## B1 calcium oxide
vdW-DF3-opt2 results
TO phonon frequency at Γ: 281 cm-1
experimental value: zone-centre TO phonon 8.8 THz (rock salt, 293 K, inelastic neutron scattering)

## D022 TaPd3 [I4/mmm]
optB86b-vdW results
net magnetic moment μ: 0.0 μB per atom